Calculated properties

SevenNet-0 (machine-learned potential) gives Ga4AlPSb4 (R3m) a VRH shear modulus G of 17.68 GPa, a VRH-averaged elastic modulus E of 46.81 GPa, a second-order elastic constant C11 of 68.68 GPa, a second-order elastic constant C12 of 32.28 GPa, a second-order elastic constant C13 of 30.82 GPa and a second-order elastic constant C33 of 73.85 GPa.

PET-OMat-S (machine-learned potential) predicts that GaIn₃Pd₄Sn₄ (P-43m) has a VRH shear modulus G of 15.75 GPa, a VRH-averaged elastic modulus E of 44.13 GPa, a Γ-point frequency of the computational cell's topmost phonon branch of 165.1 1/cm, an alloy formation enthalpy from the F-43m parent compounds PdInSn and PdGaSn of 1.618 meV/atom, a Poisson's ratio (Hill) of 0.401 and a polycrystalline longitudinal elastic wave velocity vl of 3.423 km s⁻¹.

PET-OMat-S (machine-learned potential) predicts that KMoCl6 (R-3) has a VRH shear modulus G of 2.95 GPa, a VRH-averaged elastic modulus E of 7.62 GPa, a second-order elastic constant C11 of 10.75 GPa, a second-order elastic constant C12 of 3.43 GPa, a second-order elastic constant C13 of 3.61 GPa and a second-order elastic constant C33 of 12.12 GPa.

MACE-MPA-0 (machine-learned potential) predicts that AuCa₂Zn₃ (R-3m) has a VRH shear modulus G of 25.45 GPa, a VRH-averaged elastic modulus E of 66.18 GPa, a second-order elastic constant C11 of 91.93 GPa, a second-order elastic constant C12 of 39.02 GPa, a second-order elastic constant C13 of 38.09 GPa and a second-order elastic constant C33 of 83.50 GPa.